Computed values

r²SCAN+rVV10 predicts that the reaction Hf-N + HF → Hf-F + H-N of one molecule with one Hf-N bond in Hf2Si2O5N2 glass (at one 2.12 Å bond picked for a low product, with the attacked Hf bonded to 3 N and 3 O, and the leaving N to 2 Si and 1 Hf at angles of 121° and 123° to the bond, before the molecule comes) (remark: a learned potential made the glass) has a Bader charge of the attacked Hf of 2.49 e and a Bader charge of the leaving N of -2.18 e. r²SCAN+rVV10 gives the reaction Hf-O + H2O → Hf-OH + H-O of one molecule with one Hf-O bond in HfSiO4 glass (at one 1.87 Å bond picked for a low product, with the attacked Hf bonded to 6 O, and the leaving O to 2 Hf at an angle of 149° to the bond, in the product) (remark: a learned potential made the glass; other bonds change too; the molecule splits at another bond first; the attacked bond doesn't fully break) a Bader charge of the attacked Hf of 2.68 e, a Bader charge of the leaving O of -1.30 e, a Bader charge of the molecule's O of -1.29 e and a Bader charge of the transferred H of 0.63 e. r²SCAN+rVV10 predicts that the reaction Hf-O + H2O → Hf-OH + H-O of one molecule with one Hf-O bond in HfO2 glass (at one 1.92 Å bond picked for a low transition state and for a low product, with the attacked Hf bonded to 7 O, and the leaving O to 2 Hf at an angle of 113° to the bond, at the transition state) (remark: a learned potential made the glass; other bonds change too; the attacked bond doesn't fully break) has a Bader charge of the attacked Hf of 2.63 e, a Bader charge of the leaving O of -1.29 e, a Bader charge of the molecule's O of -1.32 e and a Bader charge of the transferred H of 0.64 e.